Calculated properties

According to transition-state theory on optB88-vdW//r2SCAN+rVV10, the reaction O-H* + MoCl5 → O-MoCl4* + HCl at a full inhibitor layer of 1,2,4-triazole (bound by triazole + OH* → C2H2N3* + H2O; 3.4 per nm²) on a-SiO2 (4.1 OH/nm²) (A = 1.45 nm², P = 10 Pa) (remark: not checked against measurements; one patch of a glass that a learned potential made; the slab has a lower form; with estimated vibrations) has a log10 of the rate constant of the reaction from the adsorbed state in s⁻¹ (400 °C) of -11.6.